DFT results

Crystal & Case & Theory & Remark & Result \\
\hline
the gas-phase protolysis IrF6 + (CH3)2NNH2 → Ir(CH3N(CH3)NH)F5 + HF & - & ωB97X-D3(BJ) & spin-contaminated & entropy change of the reaction at 298 K and 1 bar 3.4 J/(mol K); vibrational zero-point term in Δ$_{r}$H -8.2 kJ/mol \\
gas-phase reaction WH$_{2}$(O)Cl$_{2}$ + H$_{2}$ → WH$_{3}$(O)Cl + HCl & - & ωB97X-D3(BJ) & - & entropy change of the reaction at 298 K and 1 bar 26.2 J/(mol K); vibrational zero-point term in Δ$_{r}$H 6.9 kJ/mol \\
the gas-phase ligand exchange Ti(CH3CH(CH3)O)4 + Si2H6 → TiH(CH3CH(CH3)O)3 + CH3CH(CH3)OSiH2SiH3 & - & ωB97X-D3(BJ) & - & entropy change of the reaction at 298 K and 1 bar 32.4 J/(mol K); vibrational zero-point term in Δ$_{r}$H 0.8 kJ/mol \\
gas-phase protolysis Ta((CH3)3CN)(N(CH3)2)3 + CH3CH(CH3)OH → Ta(CH3CH(CH3)O)((CH3)3CN)(N(CH3)2)2 + HN(CH3)2 & - & ωB97X-D3(BJ) & - & entropy change of the reaction at 298 K and 1 bar 1.7 J/(mol K); vibrational zero-point term in Δ$_{r}$H 2.0 kJ/mol \\
gas-phase protolysis Ni(acac)2 + (CH3)3CNH2 → Ni((CH3)3CNH)(acac) + Hacac & Hacac: acetylacetone (enol), acac: acetylacetonate & ωB97X-D3(BJ) & a ground state's spin is unsure & entropy change of the reaction at 298 K and 1 bar 10.4 J/(mol K); vibrational zero-point term in Δ$_{r}$H -2.2 kJ/mol \\
WOF$_{3}$ + SiCl$_{3}$F abstraction channel of the gas-phase WOF$_{4}$ + SiCl$_{3}$ reaction & - & ωB97X-D3(BJ) & - & entropy change of the reaction at 298 K and 1 bar 21.4 J/(mol K); vibrational zero-point term in Δ$_{r}$H -0.5 kJ/mol \\
gas-phase reaction Ru(acac)2(CO) + cyclo[NHSiH2NHSiH2] → RuH(cyclo[NSiH2NHSiH2])(acac)2(CO) & second reactant: a molecular model of a silazane ring of two Si; surface modeled: silicon nitride; acac: acetylacetonate & ωB97X-D3(BJ) & the pair has a much lower bound form, so the molecule may stay on the site instead; the product's new H bridges the metal and a ligand's carbon; a structure keeps a stray imaginary mode; a species has a lower, rearranged form; the path may end in a higher isomer of the product & entropy change of the reaction at 298 K and 1 bar -191.6 J/(mol K); vibrational zero-point term in Δ$_{r}$H -0.9 kJ/mol \\
the gas-phase oxidative addition Rh(MeCp) + SiH4 → RhH(MeCp)(SiH3) & - & ωB97X-D3(BJ) & a species has a lower isomer & entropy change of the reaction at 298 K and 1 bar -153.5 J/(mol K); vibrational zero-point term in Δ$_{r}$H 8.0 kJ/mol \\
ligand redistribution Sc(CH$_{3}$)$_{2}$Br(g) + Al(CH$_{3}$)$_{3}$(g) → Sc(CH$_{3}$)$_{3}$(g) + Al(CH$_{3}$)$_{2}$Br(g) & - & ωB97X-D3(BJ) & - & entropy change of the reaction at 298 K and 1 bar 13.8 J/(mol K); vibrational zero-point term in Δ$_{r}$H -4.1 kJ/mol \\
gas-phase ligand-exchange reaction InF$_{3}$ + SiH$_{3}$N(CH$_{3}$)$_{2}$ → In(N(CH$_{3}$)$_{2}$)F$_{2}$ + SiH$_{3}$F & - & ωB97X-D3(BJ) & - & entropy change of the reaction at 298 K and 1 bar -4.8 J/(mol K) \\
gas-phase silylation reaction IrCl(CO)$_{3}$ + Si$_{2}$Cl$_{6}$ → Ir(SiCl$_{3}$)(CO)$_{3}$ + SiCl$_{4}$ & - & ωB97X-D3(BJ) & - & entropy change of the reaction at 298 K and 1 bar -8.0 J/(mol K); vibrational zero-point term in Δ$_{r}$H -0.3 kJ/mol \\
vapor-phase oxidative addition (OA) step Pt(CH$_{2}$CHCH$_{2}$)$_{2}$ + H$_{2}$O → PtH(CH$_{2}$CHCH$_{2}$)$_{2}$(OH) & - & ωB97X-D3(BJ) & the path may end in a higher isomer of the product & entropy change of the reaction at 298 K and 1 bar -152.8 J/(mol K); vibrational zero-point term in Δ$_{r}$H 8.4 kJ/mol \\
ligand redistribution SnH$_{3}$(CH$_{3}$)(g) + SiH$_{4}$(g) → SnH$_{4}$(g) + SiH$_{3}$CH$_{3}$(g) & - & ωB97X-D3(BJ) & - & entropy change of the reaction at 298 K and 1 bar -4.5 J/(mol K); vibrational zero-point term in Δ$_{r}$H -0.3 kJ/mol \\
insertion channel of the gas-phase SiHCl + TiBr$_{4}$ reaction leading to Ti(SiHBrCl)Br$_{3}$ & - & ωB97X-D3(BJ) & - & entropy change of the reaction at 298 K and 1 bar -149.7 J/(mol K); vibrational zero-point term in Δ$_{r}$H 9.6 kJ/mol \\
ligand redistribution Ta(CH$_{3}$O)$_{2}$(CH$_{3}$)$_{3}$(g) + Al(CH$_{3}$)$_{3}$(g) → Ta(CH$_{3}$O)(CH$_{3}$)$_{4}$(g) + Al(CH$_{3}$O)(CH$_{3}$)$_{2}$(g) & - & ωB97X-D3(BJ) & - & entropy change of the reaction at 298 K and 1 bar 7.2 J/(mol K); vibrational zero-point term in Δ$_{r}$H 0.7 kJ/mol \\
ligand redistribution BBr(CH$_{3}$)$_{2}$(g) + Al(CH$_{3}$)$_{3}$(g) → B(CH$_{3}$)$_{3}$(g) + Al(CH$_{3}$)$_{2}$Br(g) & - & ωB97X-D3(BJ) & - & entropy change of the reaction at 298 K and 1 bar -6.6 J/(mol K); vibrational zero-point term in Δ$_{r}$H 4.1 kJ/mol \\
gas-phase reaction Ti(CH$_{3}$O)I$_{3}$ + CH$_{3}$OH → Ti(CH$_{3}$O)$_{2}$I$_{2}$ + HI & - & ωB97X-D3(BJ) & - & entropy change of the reaction at 298 K and 1 bar -1.6 J/(mol K); vibrational zero-point term in Δ$_{r}$H -12.7 kJ/mol \\
gas-phase reaction TaBr$_{2}$I$_{3}$ + HI → TaBrI$_{4}$ + HBr & - & ωB97X-D3(BJ) & - & entropy change of the reaction at 298 K and 1 bar 3.8 J/(mol K); vibrational zero-point term in Δ$_{r}$H 1.3 kJ/mol \\
addition reaction CrO$_{2}$Cl$_{2}$ + NH$_{3}$ → Cr(NH$_{2}$O)(OH)Cl$_{2}$ in the gas phase & - & ωB97X-D3(BJ) & - & entropy change of the reaction at 298 K and 1 bar -129.1 J/(mol K); vibrational zero-point term in Δ$_{r}$H 11.5 kJ/mol \\
gas-phase reaction Al(NH$_{2}$)$_{2}$Cl + NH$_{3}$ → Al(NH$_{2}$)$_{3}$ + HCl & - & ωB97X-D3(BJ) & - & entropy change of the reaction at 298 K and 1 bar -2.8 J/(mol K); vibrational zero-point term in Δ$_{r}$H -11.6 kJ/mol \\
gas-phase ligand exchange between V(N(CH$_{3}$)$_{2}$)4 and SiH$_{2}$Cl$_{2}$ giving V(N(CH$_{3}$)$_{2}$)3Cl and SiH$_{2}$ClN(CH$_{3}$)$_{2}$ & - & ωB97X-D3(BJ) & - & entropy change of the reaction at 298 K and 1 bar 29.1 J/(mol K); vibrational zero-point term in Δ$_{r}$H 3.6 kJ/mol \\
the gas-phase ligand exchange TaH2F3 + BH3 → TaH3F2 + BH2F & - & ωB97X-D3(BJ) & - & entropy change of the reaction at 298 K and 1 bar 15.3 J/(mol K); vibrational zero-point term in Δ$_{r}$H 1.5 kJ/mol \\
gas-phase reaction MoO2Br2 + SiH(OSiH3)3 → MoH(O)2Br + SiBr(OSiH3)3 & second reactant: a molecular model of a hydride; surface modeled: silica & ωB97X-D3(BJ) & - & entropy change of the reaction at 298 K and 1 bar 15.6 J/(mol K) \\
the gas-phase protolysis NbI5 + (CH3)2NNH2 → Nb(CH3N(CH3)NH)I4 + HI & - & ωB97X-D3(BJ) & - & entropy change of the reaction at 298 K and 1 bar -28.6 J/(mol K); vibrational zero-point term in Δ$_{r}$H -13.4 kJ/mol \\
gas-phase ligand exchange SiCl(CH3)3 + SiCl(CH3)3 → SiCl2(CH3)2 + Si(CH3)4 & - & ωB97X-D3(BJ) & - & entropy change of the reaction at 298 K and 1 bar -10.4 J/(mol K); vibrational zero-point term in Δ$_{r}$H -0.2 kJ/mol \\
gas-phase reaction PtF$_{6}$ + HBr → PtBrF$_{5}$ + HF & - & ωB97X-D3(BJ) & - & entropy change of the reaction at 298 K and 1 bar 19.4 J/(mol K); vibrational zero-point term in Δ$_{r}$H 2.5 kJ/mol \\
ligand redistribution Si(CH$_{2}$CH$_{3}$)(CH$_{3}$)$_{3}$(g) + Zn(C$_{2}$H$_{5}$)$_{2}$(g) → Si(CH$_{2}$CH$_{3}$)$_{2}$(CH$_{3}$)$_{2}$(g) + Zn(C$_{2}$H$_{5}$)(CH$_{3}$)(g) & - & ωB97X-D3(BJ) & - & entropy change of the reaction at 298 K and 1 bar -1.3 J/(mol K); vibrational zero-point term in Δ$_{r}$H -0.4 kJ/mol \\
gas-phase reaction La(OMe)3 + H2O → La(OH)(OMe)2 + MeOH & - & PBE0-D3(BJ) & not checked against measurements & entropy change of the reaction at 298 K and 1 bar 21 J/(mol K) \\
gas-phase reaction Si(OCH$_{3}$)$_{4}$ + CH$_{3}$SH → Si(OCH$_{3}$)$_{3}$(SCH$_{3}$) + CH$_{3}$OH & - & ωB97X-D3(BJ) & - & entropy change of the reaction at 298 K and 1 bar 8.4 J/(mol K); vibrational zero-point term in Δ$_{r}$H 4.9 kJ/mol \\
gas-phase protolysis PtH2(CH3)Cp + H2 → PtH3Cp + CH4 & - & ωB97X-D3(BJ) & - & entropy change of the reaction at 298 K and 1 bar 34.2 J/(mol K); vibrational zero-point term in Δ$_{r}$H 13.8 kJ/mol \\
vapor-phase oxidative addition (OA) step Ir(CH$_{2}$CHCH$_{2}$)(CO)$_{3}$ + H$_{2}$O → IrH(CH$_{2}$CHCH$_{2}$)(OH)(CO)$_{3}$ & - & ωB97X-D3(BJ) & - & entropy change of the reaction at 298 K and 1 bar -132.0 J/(mol K); vibrational zero-point term in Δ$_{r}$H 2.9 kJ/mol \\
gas-phase ligand exchange Ni(CH2CHCH2)Cp + Al(C2H5)3 → Ni(C2H5)Cp + Al(CH2CHCH2)(C2H5)2 & - & ωB97X-D3(BJ) & - & entropy change of the reaction at 298 K and 1 bar -0.1 J/(mol K); vibrational zero-point term in Δ$_{r}$H -1.2 kJ/mol \\